Simulation summary

We ran HSE on Li7Nb12N24 (P-1) (on the lattice of Li7Nb12O24) and found that its density of states within about 0.4 eV of the Fermi level is 0.158 states/eV per atom.

We ran r²SCAN on TiPdGe (Pnma, #62) and found that its density of states within about 0.4 eV of the Fermi level is 0.414 states/eV per atom, its shear modulus (Hill average) is 75.87 GPa, its Young's modulus (Hill average) is 197.4 GPa, its Poisson's ratio (Hill average) is 0.301, its longitudinal speed of sound in a polycrystal is 5.734 km/s and its transverse speed of sound in a polycrystal is 3.059 km/s.

We ran rev-vdW-DF2 on Ge5S2Se4Te4 (P3m1, #156) and found that its density of states within about 0.4 eV of the Fermi level is 0.506 states/eV per atom.

We ran r²SCAN on La5Ga3 (P6_3/mcm, #193) and found that its density of states within about 0.4 eV of the Fermi level is 1.022 states/eV per atom.